Within transition-state theory on ωB97M-V//r2SCAN+rVV10, H2O adsorbed on a full inhibitor layer of aniline (bound by aniline + OH* → C6H6N* + H2O; 4.2 per nm²) on a-HfO₂ with an OH site density of 6.7 sites/nm² (1.19 nm² supercell) (remark: r2SCAN+rVV10 missed its lab check on layers' densities and losses; one patch of a glass that a learned potential made) is found to have a k_B T² d ln k_des/dT for molecular desorption at 250 °C of 0.90 eV, a common logarithm of k_des in s⁻¹ for the molecularly adsorbed species leaving intact at 150 °C of 5.5, a common logarithm of k_des in s⁻¹ for the molecularly adsorbed species leaving intact at 250 °C of 7.5, a common logarithm of k_des in s⁻¹ for the molecularly adsorbed species leaving intact at 350 °C of 8.9 and a common logarithm of k_des in s⁻¹ for the molecularly adsorbed species leaving intact at 450 °C of 9.9.